a-SiO2 with a surface OH coverage of 4.1 per nm², reaction [C4H10O3P]* + Ru(tmm)(CO)3 → [C4H10O3P]Ru(tmm)(CO)2* + CO (Ru(tmm)(CO)3 = tricarbonyl(trimethylenemethane)ruthenium) at a full inhibitor layer of butylphosphonic acid (bound by BuPO3H2 + OH* → PC4H10O3* + H2O; 3.4 per nm²), less one molecule per cell,, 1.45 nm² cell, gas at 10 Pa | transition-state theory on ωB97M-V//r²SCAN+rVV10 (remark: not checked against measurements; an unconfirmed saddle; one patch of a glass that a learned potential made; the slab has a lower form; with estimated vibrations) | log10 of the net rate per site in s⁻¹, ignoring competing reactions (150 °C) -11.9 | log10 of the net rate per site in s⁻¹, ignoring competing reactions (250 °C) -9.9 | log10 of the net rate per site in s⁻¹, ignoring competing reactions (350 °C) -8.6